First-principles data

An In atom (with a share of the trapped electrons; neighbours O at 2.09, 2.18, 2.26 and 2.38 Å; nearest metal In at 2.84 Å; 1.64 Å from the defect) at an O vacancy holding one H (charge -1; as H on metal; the missing O was bonded to 3 In; nearest metals In at 1.6 Å, In at 1.9 Å, In at 2.1 Å, Zn at 3.0 Å and Zn at 3.3 Å) in low-density amorphous InGaZnO4 (4.75 g/cm³) was studied in r2SCAN ΔSCF (remark: not checked against measurements; a learned potential made the glass; it may ionize in a larger cell; metals trap two of the electrons, and in HSE06 such forms are almost never as stable as charge +1; without the cell's charged background, about 0.2 eV higher per unit of positive charge), where its In 3d core-level binding energy shift relative to the In average in the defect-free film equals -0.97 eV.